DFT results

| Crystal | Space group | System | Theory | Result |
|---|---|---|---|---|
| Ge2Sc2Se2Te3(010) | No. 8 | film 8.5 angstroms in thickness | PBEsol | mean nearest-neighbour (NN) spacing 2.679 Å; distance between the top and bottom atomic planes of the slab 6.581 Å; min. internuclear distance 2.515 Å |
| Sc2Sb2SeTe5 | Cm | sheet, 2 layers | PBE+D3(BJ) | mean nearest-neighbour (NN) spacing 2.878 Å; thickness excluding van der Waals radii 17.65 Å; average spacing between neighboring layers 10.30 Å |
| Li2CuO2(010) | No. 71 | film 7.2 angstroms in thickness | LDA | mean nearest-neighbour (NN) spacing 1.873 Å; distance between the top and bottom atomic planes of the slab 5.486 Å; min. internuclear distance 1.826 Å |
| NiS(001) | No. 225 | film 11.6 angstroms in thickness | PBEsol | mean nearest-neighbour (NN) spacing 2.229 Å; distance between the top and bottom atomic planes of the slab 9.775 Å; min. internuclear distance 2.184 Å |